DFT results

PBE+D3(BJ) predicts that a sheet of W2MoS4Se2 (Cm) (2 layers) (remark: doubtful) has a CBM effective mass of 0.51 m_0.
PBE gives the (0 0 1) surface plane of InGaBi2 (P4_2/nmc, No. 137) (4.9 Å thick) a work function φ of 4.6 eV.